Within DFT-HSE06, Co3 Cu1 Pt3 [Cm] ([001]–[010] shear strain: +6.75%) is found to have a calculated bandgap energy of 0.00 eV.
Within rVV10, C4H8N2O4 [C2/m] is found to have a calculated bandgap energy of 2.69 eV.